Within transition-state theory on ωB97M-V//r²SCAN+rVV10, the reaction O-H* + Ru(EtCp)(dmpd) → O-Ru(EtCp)* + Hdmpd (Ru(EtCp)(dmpd) = (2,4-dimethylpentadienyl)(ethylcyclopentadienyl)ruthenium) at a full inhibitor layer of bis(dimethylamino)dimethylsilane (bound by SiMe2(NMe2)2 + H* → SiC4H12N* + C2H7N; 0.7 per nm²) on methylated amorphous SiO2 (a model of SiOCH), with 2.8 Si-CH3 and 1.4 OH per nm² (1.45 nm² cell, gas at 10 Pa) (remark: not checked against measurements; from a constrained structure, not a true saddle; one patch of a glass that a learned potential made; the slab may have a lower form; the top may be a constrained point on the way into the layer; with estimated vibrations) is found to have an activation energy of the reaction from the adsorbed state, from the local Arrhenius slope at 250 °C of 1.93 eV, a lg(k/s⁻¹) for the reaction starting from the adsorbed state, 250 °C of -4.9, a log kb (base 10, backward reaction, s⁻¹) at 250 °C of 5.5 and a log10 of the reaction probability at 250 °C of -16.7.
Within transition-state theory on HSE06-D3(BJ)//r²SCAN+rVV10, the reaction N-H* + MoO2Cl2 → N-MoO2Cl* + HCl at a full inhibitor layer of methanesulfonic acid (bound by MeSO3H + NH2* → CH3SO3* + NH3; 3.4 per nm²), less one molecule per cell, on a-Si3N4 with 4.3 NH2/nm² and 4.3 NH/nm² (A = 1.16 nm², P = 10 Pa) (remark: not checked against measurements; its edge-sharing tetrahedra may be unusually reactive; one patch of a glass that a learned potential made; the slab has a lower form; with estimated vibrations) is found to have an activation energy of the reaction from the adsorbed state, from the local Arrhenius slope at 400 °C of 1.58 eV, a lg(k/s⁻¹) for the reaction starting from the adsorbed state, 400 °C of 1.4, a log kb (base 10, backward reaction, s⁻¹) at 400 °C of 7.4, a lg(k_des/s⁻¹) for gaseous product desorption, T = 400 °C of 13.1 and a log10 of the reaction probability at 400 °C of -7.5.